Q: What does r2SCAN+rVV10 give for octafluorocyclobutane adsorbed on hydroxylated monoclinic HfO2(-111), with 2.3 terminal OH and 2.3 bridging OH per nm² (not dissociated, surface concentration 0.76E14 cm-2)?
A: The shortest bond from adsorbate F to surface Hf is 2.60 Å and the largest change in C-F bond length on adsorption is 0.031 Å.